## 4H-CSi (P6<sub>3</sub>mc, No. 186), iron in an interstitial position, direction-averaged, 4H stacking, 1 × 10²⁰ uncharged defects per cm³, 2 unpaired e⁻ per defect
PBEsol (partly with r2SCAN force constants) + T-matrix and Boltzmann transport results
remark: the same calculation in r2SCAN missed its lab check; leaves out scattering by the defect's spin or reorientation; from a small supercell, whose images affect the defect strongly; rough, as its distortion may be an artifact of one k-point
phonon thermal conductivity k<sub>ph</sub> at room temperature for a Casimir length of 20 nm: 21.9 W m⁻¹ K⁻¹
phonon thermal conductivity k<sub>ph</sub> at room temperature for a Casimir length of 100 nm: 41.8 W m⁻¹ K⁻¹
phonon thermal conductivity k<sub>ph</sub> at room temperature for a Casimir length of 1000 nm: 69.7 W m⁻¹ K⁻¹